r2SCAN run on low-density a-InGaZnO4 model with ρ = 4.75 g·cm⁻³, Ga atom (neighbours O at 1.81, 1.82 and 1.92 Å; H at 1.65 Å; nearest metal In at 3.14 Å; 1.65 Å from the defect) at an O vacancy holding one H (charge +1; as H on metal; the missing O was bonded to 2 In and 1 Ga; nearest metals Ga at 1.7 Å, In at 2.0 Å, In at 2.4 Å, Ga at 3.3 Å and Zn at 3.8 Å) (remark: not checked against measurements; a learned potential made the glass; without the cell's charged background, about 0.2 eV higher per unit of positive charge; with the core hole its sign may differ) finished: initial-state chemical shift of the Ga 1s binding energy from its mean in the defect-free film = 0.68 eV, initial-state Ga 1s core-level binding energy shift relative to the same atom in the defect-free structure = 0.86 eV